First-principles data

r²SCAN+rVV10 with HSE06 band edges run on hexagonal AlN (11-20)/tetragonal Si3Ge (112) [diamond structure (110)] finished: valence offset (film less substrate) = -3.06 eV, conduction offset (film less substrate) = 1.76 eV
r²SCAN+rVV10 run on MgF2 (101) (rutile structure) covered by TiAl (101) (remark: this method failed a lab check: a work of adhesion's change between two substrates) finished: work of separation = 0.710 J/m², work of adhesion (at most twice the metal's surface energy) = 0.712 J/m², contact angle = 131 degrees
r²SCAN+rVV10 run on cubic TiN (100) on tetragonal Mo2N (001) finished: work of separation = 3.92 J/m², shortest distance across = 2.09 Å, contact potential = -0.937 eV
HSE06+SOC run on In0.375Ga0.625P0.125Sb0.875/In0.75Al0.25P heterostructure (substrate: GaAs0.3125Sb0.6875(001)) finished: electron barrier from the first layer into the second = -0.00225 eV, hole barrier from the first layer into the second = 1.15 eV, calculated first layer's gap = 0.437 eV, calculated second layer's gap = 1.59 eV